DFT results

SnO in P4/nmm, litharge structure, in tension along [001], other stresses relaxed by r2SCAN+rVV10 => bond distance r_Sn–O (bond with the largest elongation, ε_tensile = 7.5%) 2.221 angstrom, bond distance r_Sn–O (bond with the largest elongation, ε_tensile = 10%) 2.221 angstrom, bond distance r_Sn–O (bond with the largest elongation, ε_tensile = 10.6%) 2.221 angstrom, bond distance r_Sn–O (bond with the largest elongation, ε_tensile = 11.2%) 2.221 angstrom, bond distance r_Sn–O (bond with the largest elongation, ε_tensile = 11.9%) 2.221 angstrom, bond distance r_Sn–O (bond with the largest elongation, ε_tensile = 12.5%) 2.221 angstrom